First-principles data

bixbyite In2O3 (Ia-3, cubic), N-on-O substitution paired with an In vacancy, charge +1, spin 1/2, on the In site with 6 O at a mean 2.19 Å, about C1 symmetry, nucleus: In with 5 O at 2.09 to 2.24 Å, 3.45 Å from the atom with the most spin by DD-PBE0 on HSE06 geometries (remark: this charge is never the stable one; the isotropic part lacks core polarization) -> isotropic ¹¹⁵In hyperfine coupling a 6.74 MHz, axial ¹¹⁵In hyperfine coupling b (A∥ = a + 2b) 0.93 MHz